{"formula": "single Al atom adsorbed at the B step edge (triangular microfacet) of Zn(0001)", "xc": "transition-state theory on RPBE with r2SCAN+rVV10's prefactor", "remark": "the same calculation in r2SCAN+rVV10 missed its lab check on barriers; the adatom is metastable, as it's lower once it enters or rearranges the surface; the prefactor is assumed, and may be tenfold off; only a scale, as the barrier is under 3 kT", "rate per path of descending the step by exchange (25 °C) [s⁻¹]": 7.7e+11, "rate per path of descending the step by exchange (100 °C) [s⁻¹]": 1.1e+12, "rate per path of descending the step by exchange (250 °C) [s⁻¹]": 1.6e+12, "rate per path of descending the step by exchange (400 °C) [s⁻¹]": 1.9e+12}